Computed values

Compound & System & Method & Remark & Harmonic wavenumber [cm-1] \\
\hline
amorphous SiO2 with 4.1 OH per nm² & band of the N-C stretch of CH2 bonded to C and N (mixed with the N-C stretch of CH3 bonded to N; C-C stretch of CH3 bonded to C; the 2nd highest in wavenumber of 3 such; one mode per cell) at the reacting site before the step O-H* + O-Hf(NEtMe)3* → (O)2Hf(NEtMe)2* + HNEtMe (earlier: Hf(NEtMe)4 binds at O-H and loses NEtMe as HNEtMe), 1.5 nm² cell & rev-vdW-DF2 & such values missed their lab check in r2SCAN+rVV10; one small patch, and a learned potential made the glass & 1101 \\